{"formula": "InGaZnO4 (amorphous, bare surface)", "case": "surface Zn atom (bonded to 3 O, and to N of the adsorbate; 1.7 Å below the adsorbate-free surface's top heavy atom) beside intact adsorbed aniline, adsorbate coverage of 0.86 per nm²", "xc": "HSE06 ΔSCF on r2SCAN+rVV10 geometries", "remark": "its lab check passed, but had no case like this; one small patch, and a learned potential made the glass", "Zn 2p3/2 binding energy shift relative to the substrate peak [eV]": 0.27}
{"formula": "asymmetric (3 -1 -4)/(-1 -5 4) grain boundary of C54 TiSi2 with 105° misorientation", "case": "lattice parameters ordered a < b < c", "xc": "r²SCAN", "remark": "not checked against measurements", "EGB [J/m^2]": 1.46}
{"formula": "TiO2 in the anatase structure with Ti-site substitution of 1 Zr per 8 f.u.", "case": "(001) epilayer with 0% biaxial strain, sp. gr. P-42m", "xc": "r2SCAN+rVV10", "remark": "not checked against measurements", "strain energy relative to the unstrained cell [meV per formula unit]": 0.0, "mean in-plane stress (positive for tension) [GPa]": 0.0}
{"formula": "hydroxylated m-HfO2(-111) with 2.3 terminal and 2.3 bridging OH groups per nm²", "case": "band of the O-H stretch of hydrogen-bonded OH bonded to two Hf (2 modes per cell) at the reacting site before the step O-H* + HfCl4 → O-HfCl3* + HCl, lateral cell size 1.3 nm²", "xc": "r2SCAN+rVV10", "average length of the bonds undergoing the stretching vibration [angstrom]": 0.997, "longitudinal Cartesian force constant between the bonded atoms [eV/Å²]": 34.0, "H-bond contact distance between H and O [angstrom]": 1.73}
{"formula": "In,Ta-codoped polar orthorhombic Hf0.5Zr0.5O2 (Pca2₁) with 12.5% In and 12.5% Ta on the cation sites", "case": "fully relaxed Hf12Zr12In4Ta4O64 supercell, one special quasi-random structure", "xc": "r2SCAN+rVV10", "remark": "not checked against measurements", "mean electronic dielectric constant": 4.95}
{"formula": "MoO2Cl2 adsorbed on a freestanding MoS2 monolayer with one S vacancy per 16 top-layer S sites", "case": "coverage 0.72 × 10¹⁴ cm⁻², molecular state", "xc": "r2SCAN+rVV10", "remark": "at best metastable, as a reacted form is lower in r2SCAN+rVV10", "slab deformation energy [eV]": 0.00, "adsorbate distortion energy [eV]": 0.01, "interaction term of the adsorption energy, with adsorbate and surface in their deformed geometries [eV]": -0.49, "E_ads,nl (nonlocal dispersion part of the adsorption energy) [eV]": -0.33, "change in zero-point energy upon adsorption [eV]": 0.01, "highest-frequency harmonic mode of the adsorbate [1/cm]": 1030}
{"formula": "β-ZrF4(-111)", "case": "reaction Zr(OCH3)2* + 2 F* → Zr vacancy + ZrF2(OCH3)2(g) at a top Zr atom (originally bonded to 6 F), 1.80 nm² cell", "xc": "RPBE//r2SCAN+rVV10", "remark": "not checked against measurements", "etch product desorption energy [eV]": 0.50}
{"formula": "gas-phase DI process e⁻ + AlCl2(OH) → 2e⁻ + AlCl2⁺ + OH", "xc": "r2SCAN-D4//ωB97X-D3(BJ)", "remark": "not checked against measurements", "reaction threshold energy from thermochemistry at 0 K [eV]": 13.18}
{"formula": "the reaction PH2* → PH* + H* on Si-terminated hexagonal MoSi2(10-11)", "xc": "rev-vdW-DF2", "remark": "not checked against measurements; the surface itself rearranges", "ΔrE for separately adsorbed species [eV]": -0.02}
{"formula": "Si on Mo's site in a stack of monoclinic HfO2(010) between Mo(110) electrodes with 5.6 more O per nm²", "case": "in the electrode's outer plane at interface 1, at a site bonded to 9 Mo + 2 O, 9.4×10¹³ per cm²", "xc": "PBEsol", "remark": "one site in one model; includes another atom's leaving its site; includes a wider rearrangement of the stack; not checked against measurements", "formation energy at the electrode's Fermi level (against Si and bcc Mo) [eV]": -0.81}
{"formula": "o-Hf0.5Zr0.5O2(100)/a-SiO2 heterostructure", "case": "O atom (bonded to 1 Si at 1.69 Å, 1 Zr at 2.17 Å and 1 Hf at 2.24 Å; 3.7 Å from the defect's centre; 1.2 Å into the orthorhombic Hf0.5Zr0.5O2 from the interface) at an O vacancy (charge +2; 2.1 Å into the amorphous SiO2 from the interface) in a stack", "xc": "r2SCAN ΔSCF on HSE06 geometries", "remark": "atoms' shifts narrowly missed their lab check; one small model of the interface; the alloy is an ordered stand-in; includes a wider rearrangement of the stack", "core-level O 1s binding-energy shift (relative to the mean line inside the orthorhombic Hf0.5Zr0.5O2 without the defect) [eV]": 1.21}
{"formula": "amorphous Al2O3 with 7.2 OH per nm²", "case": "reaction O-H* + GaMe3 → O-GaMe2* + CH4 (GaMe3 = trimethylgallium) at a full inhibitor layer of aniline (bound by aniline + OH* → C6H6N* + H2O; 4.5 per nm²), 1.11 nm² cell, gas at 10 Pa", "xc": "transition-state theory on optB88-vdW//r2SCAN+rVV10", "remark": "not checked against measurements; one patch of a glass that a learned potential made; the slab has a lower form; with estimated vibrations", "log10 of the net rate per site in s⁻¹ at 150 °C, for this reaction in the absence of competing ones": -15.5, "log10 of the net rate per site in s⁻¹ at 250 °C, for this reaction in the absence of competing ones": -13.2, "log10 of the net rate per site in s⁻¹ at 350 °C, for this reaction in the absence of competing ones": -11.7}